Calculations on Co2Rh3Al4 (space group Pmmm) with PBEsol yield a calculated E_gap of 0.00 eV.
Calculations on CSi4 (space group #119) with r²SCAN yield a calculated E_gap of 0.00 eV. In experiments on Si0.8C0.2 (alloy, amorphous), the band gap is 2.0 eV (film, plasma-deposited from SiH4 and C2H4).
Calculations on C7H7NO3S (space group #2) (under 2 GPa) with SCAN0 yield a calculated E_gap of 3.68 eV.
With PBEsol, we obtain for Cs6TeSO8F2 (space group #216) (biaxially strained by -1.5% in the (111) plane) a calculated E_gap of 2.37 eV.